According to PET-MAD-S 1.6 (machine-learned potential), GaAl$_3$N$_4$ (#156) (+1.2% strain applied along the [0001] axis) has an energy relative to the unstrained cell of 1.620 meV/atom and a uniaxial stress, positive in tension of 4.042 GPa.